When a (130) slab of LiPdCd3 (space group Cmcm) is calculated with DFT (r2SCAN), the work function is 3.57 eV. We ran DFT (r2SCAN) on a (110) slab of MoSi2-type Au2Al (space group I4/mmm) and found that its work function is 4.80 eV. We ran DFT (r2SCAN) on the (10-11) surface of GdAl3 (space group P63/mmc) and found that its work function is 3.98 eV. We ran DFT (PBEsol) on a (110) slab of SrNi4Sn2 (space group I4/mcm) (no spin) and found that its work function is 2.47 eV. When a (021) slab of Zr5N6 (space group C2/m) is calculated with DFT (LDA), the work function is 3.23 eV. We ran DFT (r2SCAN) on a (111) slab of gamma′-Fe3PdN and found that its work function is 5.18 eV. When the (110) surface of NdMg2Ag (space group Fm-3m) is calculated with DFT (r2SCAN), the work function is 3.37 eV. When the (100) surface of Ni8Ir2Ge (space group C2/m) is calculated with DFT (r2SCAN), the work function is 4.68 eV. When a (105) slab of Sc2ZrN (space group Immm) is calculated with DFT (r2SCAN), the work function is 2.92 eV. We ran r2SCAN+rVV10 on a (10-14) slab of Bi2Se (space group P-3m1) and found that its work function is 4.04 eV. When a (0001) slab of Ba2PtCu (space group P63/mmc) is calculated with r2SCAN+rVV10, the work function is 2.57 eV. When the (203) surface of Sr2PdSn6 (space group Cmce) is calculated with DFT (r2SCAN), the work function is 3.63 eV. When the (11-22) surface of SrPd6As4 (space group P-6m2) is calculated with DFT (r2SCAN), the work function is 3.95 eV. When a (10-11) slab of Fe3GaAl (space group R-3m) is calculated with DFT (r2SCAN), the work function is 4.35 eV. We ran DFT (r2SCAN) on the (40-1) surface of Pd8Ge2As (space group C2/m) and found that its work function is 4.53 eV. We ran DFT (r2SCAN) on the (023) surface of Zr4SiN2 (space group Cmcm) and found that its work function is 3.40 eV. We ran DFT (r2SCAN) on a (11-20) slab of Sr2PdIn6 (space group P-3m1) and found that its work function is 3.46 eV. We ran DFT (r2SCAN) on a (012) slab of Hf2GaSi (space group P21/m) and found that its work function is 4.40 eV. When the (10-12) surface of Hf3SiN2 (space group P63/mmc) is calculated with DFT (r2SCAN), the work function is 3.59 eV. We ran DFT (r2SCAN) on a (010) slab of Mo2Ni6P3 (space group Pmmn) (no spin) and found that its work function is 4.83 eV. When a (110) slab of Ge5Te6 (space group C2/m) is calculated with DFT (r2SCAN), the work function is 4.86 eV. We ran r2SCAN+rVV10 on a (101) slab of Y2C2Te (space group C2/c) and found that its work function is 3.11 eV. When a (100) slab of YNiSi2 (space group Cmcm) (no spin) is calculated with DFT (r2SCAN), the work function is 4.20 eV. When the (101) surface of SrPt2InGe (space group P4/nmm) is calculated with DFT (r2SCAN), the work function is 2.99 eV.